Simulation summary

Formula & Symmetry & Theory & ΔH_f [eV/atom] & lab value \\
\hline
K2GeSe3 & P-1 & HSE06+D3 & -1.00 & - \\
SrSn3Te4 & P4/mmm & r2SCAN+rVV10 & -0.69 & - \\
Gd3InO & Pm-3m & r2SCAN+rVV10 & -1.58 & - \\
ScPt2Cu & P4/mmm & DFT (r2SCAN) & -0.95 & - \\
La8CrV7O32 & P1 & hybrid DFT (HSE06) & -3.06 & - \\
Pt5B2 & C2/c & r2SCAN+rVV10 & -0.18 & - \\
CaNd5In3 & P-62m & DFT (r2SCAN) & -0.51 & - \\
Mg2Pt2Ga & P-3m1 & DFT (r2SCAN) & -0.74 & - \\
aluminum nitride & - & DFT (r2SCAN) & -1.62 & formation enthalpy -318.4 kJ/mol, or -1.65 eV/atom (wurtzite, 300 K) \\
Ba8GeW16O51(TeO3)7 & Cm & DFT (r2SCAN) & -2.30 & - \\
Gd3Ga5O12 garnet & - & BEEF-vdW & -2.51 & - \\
NiAu3 & P4/mmm & DFT (r2SCAN) & 0.05 & - \\
HoAu2Zn9 & I41/amd & DFT (r2SCAN) & -0.30 & - \\
Rb3W2N5 & I41 & DFT (r2SCAN) & -0.62 & - \\
Sc8OsAu2 & C2/m & DFT (r2SCAN) & -0.54 & - \\
ScZr11 & P6/mmm & DFT (r2SCAN) & 0.04 & - \\